MnPd₄ (No. 65), (100) facet by r2SCAN meta-GGA -> WF 4.73 eV
Y₃BC₃ (No. 123) by r2SCAN meta-GGA -> magnetic moment per atom 0.00 Bohr magnetons per atom
La2HgS4 (C2/m) by r2SCAN meta-GGA -> formation energy per atom -1.85 eV/atom
Al2CS (R-3m), temperature: 300 by Boltzmann equation in r2SCAN+rVV10 -> average κL (r2SCAN, 300 K) 67.68 W/(m K), r2SCAN BTE phonon thermal conductivity κph in the direction of poorest heat conduction at room temperature 4.53 W/(m K), ratio of maximum to minimum directional lattice thermal conductivity at room temperature from the Boltzmann transport equation with the r2SCAN functional 21.90, r2SCAN BTE mode-averaged phonon linewidth normalized by frequency at room temperature 0.49 %, off-diagonal share of the lattice thermal conductivity at room temperature from r2SCAN Boltzmann transport 0.11 %